- Co2 Y3, (0001) slab, about 12 Å thick: r2SCAN average DOS within approximately ±0.2 eV of the Fermi level 0.738 states/eV per atom
- (101) Cu1 Nb2 surface (I4/mcm, No. 140), 9.5 Å film: LDA average DOS within approximately ±0.2 eV of the Fermi level 1.168 states/eV per atom